When the Σ9 (111)/(-1-15)[1-10] asymmetric tilt grain boundary in fluorite NiSi2 is calculated with PBEsol (remark: not checked against measurements; a lower structure may exist), the work of separation is 2.23 J/m².
When gaseous Ru(dmbd)(CO)3 (dmbd: 2,3-dimethylbutadiene) is calculated with ωB97X-D3(BJ), the dipole moment is 2.75 D.
We ran HSE06 on titanium-site phosphorus in anatase titania (I41/amd) (μi = μi(pure element) for every species) (remark: a hybrid suits this metal reservoir poorly; not checked against measurements) and found that its formation energy with Fermi level in mid gap is 3.56 eV, its most stable charge with Fermi level in mid gap is 1 e and its formation energy with Fermi level at valence band top (charge +1) is 1.72 eV.
We ran r²SCAN-D4//PBE0-D3(BJ) on the gas-phase reaction Nb(tBu)Cl4 → NbCl4 + tBu (remark: not checked against measurements) and found that its bond dissociation enthalpy at 298 K is 109.4 kJ/mol.
When one hydrogen atom introduced into the amorphous Ta50N32O18 structure (averaged over cells) is calculated with r2SCAN (remark: not checked against measurements; a learned potential made the glass), the zero-point correction to the solution energy at the most stable site (from H2 gas) is 0.08 eV, the zero-point correction to the activation energy of permeation (from H2 gas) is 0.08 eV and the zero-point correction to the activation energy of diffusion is -0.01 eV.
When an individual Al atom on the (0001) surface of Ru is calculated with PBEsol (remark: the same calculation in r2SCAN+rVV10 missed its lab check on metal adatoms), the adsorption energy from the free atom (negative if bound) is -4.500 eV.
When diffusion of the Ni self-interstitial along the Σ5 (310)[001] symmetric tilt grain boundary in CsCl-type NiAl is calculated with RPBE (remark: not checked against measurements; may depend on the cell's width), the migration barrier (along [1-30]) is 1.93 eV, the migration barrier in the easiest direction minus the bulk's is 1.02 eV and the migration barrier in the easiest direction minus the bulk's, plus the segregation energy is -2.30 eV.
We ran PBEsol on r²SCAN+rVV10 geometries on rutile TiO2 with 3 Ge for Ti in 8 formula units (one quasi-random cell, stress-free, space group C2/m, the ideal rutile cell's axes a ≤ b) (remark: not checked against measurements) and found that its mean Born effective charge of Ti along a is 5.80 e, its mean Born effective charge of Ti along b is 5.80 e, its mean Born effective charge of Ti along c is 6.93 e, its mean Born effective charge of Ge along a is 4.62 e, its mean Born effective charge of Ge along b is 4.62 e and its mean Born effective charge of Ge along c is 5.06 e.